formula & symmetry & system & theory & V/N [A^3/atom] \\
\hline
NaLaAg2Zn2 & Cm & - & PET-MAD-S 1.6 (machine-learned potential) & 21.6 \\
CoNi4Si10 & R-3m & -1% uniaxial strain along [0001] & DFT-LDA & 12.4 \\